Formula  Space group  System  Functional  Remark  Result
GaB2N3  Cmcm  on the lattice of AlB2N3  r2SCAN+rVV10  -  mean distance to the nearest neighbour 1.493 Å; mean distance from the Ga site to its 3 nearest neighbours 1.785 Å
Cr3WN4  P-6m2  -2.4% biaxial strain in the (11-20) plane, other dimensions held  PBE  doubtful  mean distance to the nearest neighbour 2.018 Å; shortest distance from W to its first shell of neighbours 2.087 Å; longest distance from W to its first shell of neighbours 2.100 Å
rhombohedral Ni3S2  -  +3.6% biaxial strain in the (11-20) plane, other dimensions held  PBE  -  mean distance to the nearest neighbour 2.293 Å; shortest distance from Ni to its first shell of neighbours 2.291 Å; longest distance from Ni to its first shell of neighbours 2.621 Å
MoWSe4  Pmma  +2% biaxial strain in the (100) plane, other dimensions held  PBE+D3(BJ)  -  mean distance to the nearest neighbour 2.542 Å; shortest distance from W to its first shell of neighbours 2.540 Å; longest distance from W to its first shell of neighbours 2.546 Å
Ba2PbSnO6  P4/mmm  on the lattice of Sr2PbSnO6  PBE  -  mean distance to the nearest neighbour 2.249 Å; mean distance from the Ba site to its 12 nearest neighbours 2.971 Å
NbTaP2  Imm2  +1% uniaxial strain along [010], other dimensions held  PBEsol  -  mean distance to the nearest neighbour 2.521 Å; shortest distance from P to its first shell of neighbours 2.518 Å; longest distance from P to its first shell of neighbours 2.533 Å
Nb2Ta2C3Si  R3m  +1.5% uniaxial strain along [0001], other dimensions held  LDA  -  mean distance to the nearest neighbour 2.254 Å; shortest distance from Si to its first shell of neighbours 2.816 Å; longest distance from Si to its first shell of neighbours 3.105 Å
tetragonal BaO2  I4/mmm  +5.4% shear strain between [001] and [100]  PBE  -  mean distance to the nearest neighbour 1.904 Å; shortest distance from O to its first shell of neighbours 1.499 Å; longest distance from O to its first shell of neighbours 1.499 Å
Ga2InAs3  Cm  +1.5% shear strain between [100] and [010]  PBE  -  mean distance to the nearest neighbour 2.523 Å; shortest distance from Ga to its first shell of neighbours 2.467 Å; longest distance from Ga to its first shell of neighbours 2.563 Å
Bi4AlCdSr2  I-4m2  -4.5% biaxial strain in the (001) plane, other dimensions held  PBE  -  mean distance to the nearest neighbour 3.149 Å; shortest distance from Bi to its first shell of neighbours 2.979 Å; longest distance from Bi to its first shell of neighbours 3.422 Å
SiGe  P3m1  +1.5% uniaxial strain along [0001], other dimensions held  PBEsol  -  mean distance to the nearest neighbour 2.405 Å; shortest distance from Si to its first shell of neighbours 2.389 Å; longest distance from Si to its first shell of neighbours 2.440 Å
Sn2HfSiO8  Pmmm  +2% biaxial strain in the (001) plane, other dimensions held  r²SCAN  -  mean distance to the nearest neighbour 1.984 Å; shortest distance from Hf to its first shell of neighbours 2.044 Å; longest distance from Hf to its first shell of neighbours 2.046 Å